Calculated properties

Q: What does transition-state theory on rev-vdW-DF2//r²SCAN+rVV10 give for the etch step (*Ge)2(*SiH)GeH + H2O(g) → (*Ge)(*SiH)GeH(OH) + *GeH (H2O breaking the Ge-Ge back bond) on Si0.5Ge0.5(100)-(2×1), with one H on each dimer atom (1.22 nm² cell) (remark: r2SCAN+rVV10 missed its lab check on barriers; one random arrangement of the alloy)?
A: The log10 r (r in s⁻¹ per free site) from the gas phase at 1 Torr, 25 °C is -19.6, the log10 r (r in s⁻¹ per free site) from the gas phase at 1 Torr, 250 °C is -10.2, the log10 r (r in s⁻¹ per free site) from the gas phase at 1 Torr, 600 °C is -5.0, the lg(k/s⁻¹) at 25 °C, reactant already adsorbed is -13.3 and the lg(k/s⁻¹) at 250 °C, reactant already adsorbed is -2.9.

Task: estimate the transition-state theory on ωB97M-V//r²SCAN+rVV10 with a CCSD(T) cluster correction result for the reaction O-AlMe(OiPr)* + H2O → O-Al(OH)(OiPr)* + CH4 (co-reactant's ligand exchange; following O-H* + AlMe2(OiPr) → O-AlMe(OiPr)* + CH4; the grafted Al is bonded to one O and one OH of the surface) on α-cristobalite SiO2(101) with 4.9 single silanols per nm² (1.63 nm² cell) (remark: r2SCAN+rVV10 missed its lab check on barriers; a lower path may exist).
Answer: log10 r (r in s⁻¹ per free site), from the gas phase at 1 Torr and 100 °C -5.1, log10 r (r in s⁻¹ per free site), from the gas phase at 1 Torr and 200 °C -3.6, log10 r (r in s⁻¹ per free site), from the gas phase at 1 Torr and 300 °C -2.6, log10 r (r in s⁻¹ per free site), from the gas phase at 1 Torr and 400 °C -1.9, common logarithm of the rate constant in s⁻¹ for the adsorbed reactant to cross the barrier at 100 °C -3.9 and common logarithm of the rate constant in s⁻¹ for the adsorbed reactant to cross the barrier at 200 °C -0.3

Task: estimate the transition-state theory on ωB97M-V//r²SCAN+rVV10 with a CCSD(T) cluster correction result for the etch step (*Si)2(*SiH)SiH + HF(g) → (*Si)2(*SiH)SiF + H2(g) (HF replacing H) on Si(100)-(2×1) passivated with one H per dimer atom (two per dimer) (1.18 nm² cell) (remark: r2SCAN+rVV10 missed its lab check on barriers).
Answer: log10 r (r in s⁻¹ per free site) from the gas phase at 1 Torr, 25 °C -20.4, log10 r (r in s⁻¹ per free site) from the gas phase at 1 Torr, 250 °C -10.2, log10 r (r in s⁻¹ per free site) from the gas phase at 1 Torr, 600 °C -4.7, lg(k/s⁻¹) at 25 °C, reactant already adsorbed -14.0 and lg(k/s⁻¹) at 250 °C, reactant already adsorbed -2.8

Q: What does transition-state theory on rev-vdW-DF2//r²SCAN+rVV10 give for the reaction N-SiCl3* + N2H4 → N-SiCl2(NHNH2)* + HCl (co-reactant's ligand exchange; following N-H* + SiCl4 → N-SiCl3* + HCl; the grafted Si is bonded to one NH of the surface) on β-Si3N4(0001) with mixed NH2 (6.0 per nm²) and NH (6.0 per nm²) termination (1.50 nm² cell) (remark: r2SCAN+rVV10 missed its lab check on barriers; the products lie above the transition state)?
A: The log10 r (r in s⁻¹ per free site), from the gas phase at 1 Torr and 100 °C is -1.2, the log10 r (r in s⁻¹ per free site), from the gas phase at 1 Torr and 200 °C is -0.8, the log10 r (r in s⁻¹ per free site), from the gas phase at 1 Torr and 300 °C is -0.5, the log10 r (r in s⁻¹ per free site), from the gas phase at 1 Torr and 400 °C is -0.3, the common logarithm of the rate constant in s⁻¹ for the adsorbed reactant to cross the barrier at 100 °C is 4.6 and the common logarithm of the rate constant in s⁻¹ for the adsorbed reactant to cross the barrier at 200 °C is 6.5.

Q: What does transition-state theory on ωB97M-V//r²SCAN+rVV10 give for the ligand transfer F* + SiCl3(CH3) → Cl* + SiFCl2(CH3), which hands Cl to a top Al atom (originally bonded to 3 O and 3 F) on fluorinated α-Al2O3(0001) with 15.3 F/nm² (1.37 nm² cell) (remark: r2SCAN+rVV10 missed its lab check on barriers; a higher saddle may lie on the way; a surface atom is also pulled from its site)?
A: The log10 r (r in s⁻¹ per free site) from the gas phase at 1 Torr, 150 °C is -31.1, the log10 r (r in s⁻¹ per free site) from the gas phase at 1 Torr, 250 °C is -24.8, the log10 r (r in s⁻¹ per free site) from the gas phase at 1 Torr, 350 °C is -20.6, the lg(k/s⁻¹) at 150 °C, reactant already adsorbed is -23.4, the lg(k/s⁻¹) at 250 °C, reactant already adsorbed is -16.6 and the lg(k/s⁻¹) at 350 °C, reactant already adsorbed is -11.9.